Calculated properties

(101) surface of α-cristobalite SiO₂ with 4.9 Q³ silanols/nm², band of the O-H stretch of weakly hydrogen-bonded OH bonded to Si (the lower in wavenumber of 2 such; one mode per cell) at the reacting site before the step O-HfI3* + H2O → O-HfI2(OH)* + HI (earlier: HfI4 binds at O-H and loses I as HI), 1.6 nm² supercell | r2SCAN+rVV10 | mean bond length ⟨r⟩ of the stretching bonds: 0.966 Å | Cartesian harmonic force constant k coupling the two atoms along their bond: 47.2 eV/Å² | hydrogen-bonding distance r(H···I): 2.76 Å